{"formula": "orthorhombic FeCoAl12", "sg": "Amm2", "xc": "r²SCAN", "width of the energy range where the principal components of Re ε differ in sign [eV]": 0.00, "interband ε_2 averaged over 800–2500 nm": 58}
{"formula": "orthorhombic SrNiP2", "sg": "Cmcm", "xc": "r²SCAN", "width of the energy range where the principal components of Re ε differ in sign [eV]": 0.00, "interband ε_2 averaged over 800–2500 nm": 28}